Calculated properties

Co2PdPtGe2 [Amm2] was studied in PBEsol, where its calculated bandgap equals 0.00 eV.
Within r2SCAN, the (0001) surface of ZrTiVMn3 [R3m] is found to have a surface energy of 2.35 J/m2.